Simulation summary

r²SCAN+rVV10 gives Ta2Te3 [C2/m] an elastic shear modulus of 26 GPa and an elastic modulus of 65 GPa.